Calculated properties

Formula  Symmetry  Case  Theory  Calculated energy band gap [eV]  observed
V2W7  P-3m1  (10-10) slab, 7.6-Å-thick slab  hybrid DFT (HSE06)  0.0  -
KHgS  C2/m  -  r²SCAN+rVV10  1.2  -
Ta3Mo3CN5  P2  -  hybrid DFT (HSE06)  0.0  -
Cd4ZnTe5  I-4  (100) surface, 20.2 Å film  DFT (LDA)  0.7  Cd0.8Zn0.2Te (alloy, F-43m): optical gap 1.57 eV (300 K, transmission cut-on energy, optical transmission)
Sc4FeRh3  I4/mmm  -  DFT-PBEsol  0.0  -
Ir3Cu4Al3  P2/m  -  hybrid DFT (HSE06)  0.0  -
Sc2S3  Fddd  (010) slab, 5.1-Å-thick slab  r²SCAN+rVV10  2.0  bulk Sc2S3 (Fddd): band gap 2.8 eV
Sn3O4  Pbam  (100) slab, 10.9-Å-thick slab  GW (G0W0 from r²SCAN)  2.3  bulk Sn3O4 (phase not stated): band gap 2.9 eV (approximate value)
NbZnGa  P4/nmm  (100) surface, 9.2 Å film  optB88-vdW  0.0  -
BaZn2AlGe  I4mm  -  hybrid DFT (HSE06)  0.0  -
PtNiGe  P4/nmm  -  DFT (r2SCAN)  0.0  -
Y2NiN2  I4/mmm  (110) slab, 9.7-Å-thick slab  DFT (LDA)  0.0  -
IrRhZnAl  F-43m  (110) slab, 8.4-Å-thick slab  DFT (r2SCAN)  0.0  -
Mn6Fe4CoGe  Amm2  -  DFT-PBEsol  0.0  -
BaPd2SnSb  P4/nmm  (100) surface, 7.0 Å film  hybrid DFT (HSE06)  0.0  -
CaOCl  C2/m  nanosheet, 2 monolayers  r²SCAN+D3(BJ)-ATM  3.5  -
Pt2Au  I4/mmm  (100) surface, 7.0 Å film  hybrid DFT (HSE06)  0.0  -
TaW2Mo  Immm  (010) slab, 6.7-Å-thick slab  DFT (r2SCAN)  0.0  -
ordered Hf0.5Zr0.5Zn2  -  slab cut parallel to the (100) plane, thickness ≈ 8 Å, indexed as {11-20} in the underlying hexagonal cell, Hg substituted for the outermost Zn  vdW-DF3-opt2  0.0  -
Mg4Rh2PtAu  R-3m  -  hybrid DFT (HSE06)  0.0  -
RhAg3Zn4  P4/mmm  -  HISS  0.0  -
CaSb2F12  C2  nanosheet, 1L  rVV10  4.4  -
Ni5GeS2  I4/mmm  -  hybrid DFT (HSE06)  0.0  -
La2SbSe  R-3m  (11-20) slab, 4.4-Å-thick slab  HSEsol  0.0  -
Rb4GaI5  I4  -  rev-vdW-DF2  3.3  -
SnGeZrF8  Cm  -  r²SCAN0  6.4  -
Nb4GaSb2  I4/mcm  (101) slab, 8.9-Å-thick slab  hybrid DFT (HSE06)  0.0  -
Hg2SrZnO4  P2/m  -  hybrid DFT (HSE06)  2.9  -
PdAl  -  slab cut parallel to the (110) plane, thickness ≈ 10 Å, Ga substituted for the outermost Al  DFT-PBEsol  0.0  -
Ti4SnC2P  P-6m2  -  hybrid DFT (HSE06)  0.0  -
SrLaVO4  Cmcm  -  DFT (r2SCAN)  0.0  -
ordered Mg0.75Zn0.25CN2  R-3m  -  GW (G0W0 from HSE06)  5.2  -